| crystal | symmetry | case | theory | highest filled 4f level in r2SCAN+U [eV] | position of the lowest unoccupied 4f level (r2SCAN+U) [eV] |
|---|---|---|---|---|---|
| NaEu2Cu2P3 | R-3m | U: 5, valence: 2 | r²SCAN+U, with Eu²⁺ and U = 5 eV | -0.7 | 9.0 |
| Bi₅Dy₃Ti | P6₃/mcm | U: 5, valence: 3 | r²SCAN+U, with Dy³⁺ and U = 5 eV | -5.7 | 0.7 |
| Ba₃Cl₃EuO₃ | R3 | U: 5, valence: 3 | r²SCAN+U, with Eu³⁺ and U = 5 eV | -3.7 | 2.1 |
| BiSmTe | P4/nmm | U: 9, valence: 3 | r²SCAN+U, with Sm³⁺ and U = 9 eV | -8.7 | 1.4 |
| GdI₂O₄Re | C222₁ | U: 5, valence: 3 | r²SCAN+U, with Gd³⁺ and U = 5 eV | -7.5 | 4.6 |
| Gd₂P₄Y₃ | P3̄m1 | U: 5, valence: 3 | r²SCAN+U, with Gd³⁺ and U = 5 eV | -8.2 | 3.6 |
| NaErO2 | C2/c | U: 5, valence: 3 | r²SCAN+U, with Er³⁺ and U = 5 eV | -2.6 | 5.7 |
| CaTm4C2O3 | R-3m | U: 5, valence: 3 | r²SCAN+U, with Tm³⁺ and U = 5 eV | -4.3 | 2.1 |
| EuLaO₆ScZr | P2₁ | U: 5, valence: 2 | r²SCAN+U, with Eu²⁺ and U = 5 eV | 2.3 | 13.0 |
| EuKO₂ | R3̄m | U: 5, valence: 3 | r²SCAN+U, with Eu³⁺ and U = 5 eV | -3.5 | 2.3 |
| B₉Ce₂Ga | Cmmm | U: 5, valence: 3 | r²SCAN+U, with Ce³⁺ and U = 5 eV | -3.7 | 1.9 |
| ClO₄Yb₃ | P4/mmm | U: 5, valence: 3 | r²SCAN+U, with Yb³⁺ and U = 5 eV | -3.4 | 1.8 |